{"formula": "Cs3BrI2", "sg": "P-3m1, no. 164", "xc": "DFT (PBEsol)", "frequency of the lowest Γ-point optical mode (negative values denote imaginary frequencies) [cm-1]": 33.76, "orientationally averaged electronic relative permittivity εr,∞": 2.813, "n_avg (long-wavelength limit, mean over directions)": 1.677, "double refraction (ne − no)": 0.000}
{"formula": "MgBaTe2", "sg": "R-3m, no. 166", "xc": "hybrid DFT (HSE06)", "theoretical band-gap energy [eV]": 2.09}
{"formula": "sodium antimonite", "sg": "C2/c, no. 15", "xc": "optB88-vdW", "remark": "doubtful: it includes the strain energy of another functional's geometry", "formation energy from the elements [eV/atom]": -1.60}
{"formula": "CdHg3S3Se", "sg": "R3m", "xc": "PET-OMAD-S (machine-learned potential)", "Hill-averaged shear modulus GH [GPa]": 14.70, "Hill Young's modulus EH [GPa]": 40.54, "elastic stiffness coefficient c11 [GPa]": 80.99, "elastic stiffness coefficient c12 [GPa]": 45.70, "elastic stiffness coefficient c13 [GPa]": 40.56, "elastic stiffness coefficient c33 [GPa]": 88.12}
{"formula": "IrRuMo3Nb3", "sg": "Pmm2, no. 25", "xc": "hybrid DFT (HSE06)", "mean density of states in a window of roughly ±0.2 eV centred on EF [states/eV per atom]": 0.741}
{"formula": "Ga2AlN3", "sg": "P3m1", "case": "+1% uniaxial strain along [0001]", "xc": "DFT (r2SCAN)", "atomic volume [Å³/atom]": 11.2}
{"formula": "Y4Se3O4", "sg": "Amm2, no. 38", "xc": "DFT (PBEsol)", "electron effective mass m* [m0]": 0.13}
{"formula": "ordered GaP0.125As0.875", "sg": "R3m, no. 160", "xc": "DFT (PBEsol)", "formation energy from the elements [eV/atom]": -0.32}
{"formula": "AuRb3CsBr3", "sg": "Amm2, no. 38", "xc": "DFT (PBEsol)", "B0 [GPa]": 13}
{"formula": "Al2Mo3TaTi4", "sg": "P4mm, no. 99", "xc": "MACE-MPA-0 (machine-learned potential)", "formation energy from the elements [eV/atom]": -0.25}
{"formula": "PtRaBr6", "sg": "R-3m, no. 166", "xc": "PET-MAD-S 1.6 (machine-learned potential)", "Hill-averaged shear modulus GH [GPa]": 10.55, "Hill Young's modulus EH [GPa]": 27.13, "elastic stiffness coefficient c11 [GPa]": 25.14, "elastic stiffness coefficient c12 [GPa]": 12.49, "elastic stiffness coefficient c13 [GPa]": 18.40, "elastic stiffness coefficient c33 [GPa]": 62.01}
{"formula": "ordered Ge0.25Si0.75", "sg": "P-6m2, no. 187", "xc": "hybrid DFT (HSE06)", "theoretical direct gap Eg,dir [eV]": 1.344}